Calculated properties

Compound  Functional  Areal energy density of the interface [J m⁻²]
Ga$_{2}$AsSb(001) with a CaSi overlayer  DFT-r2SCAN  -0.39
PtSn on InGaAs2(001)  DFT-r2SCAN  0.90
Si(111) with a VSi$_{2}$ overlayer, with W segregation  DFT-r2SCAN  1.61
4H-SiC(0001) with a C$_{49}$-TiSi$_{2}$ overlayer  DFT-r2SCAN  1.66
Si(110) with a V$_{5}$Si$_{3}$ overlayer, with B segregation  DFT-r2SCAN  1.27
ScAs on InP(110)  DFT-r2SCAN  0.80
CuAl2 on CdZnTe2(001)  DFT-r2SCAN  0.74
InAs(100) with a PdSi overlayer  DFT-r2SCAN  0.64
Ge(100) with a Re$_{2}$P overlayer  DFT-r2SCAN  1.48
Si(110) with a NiSi$_{2}$ overlayer, with W segregation  DFT-r2SCAN  1.16
3C-SiC(100) with a TiCu$_{2}$Al overlayer  DFT-r2SCAN  1.68
GaN(000-1) with a Zr overlayer  DFT-r2SCAN  -3.89
SiGe(110) with a MoIr overlayer  DFT-r2SCAN  0.51
ScSi on 3C-SiC(001)  DFT-r2SCAN  2.24
MgAu on InAs(110)  DFT-r2SCAN  0.58
YRh2 on SiGe(110)  DFT-r2SCAN  -0.18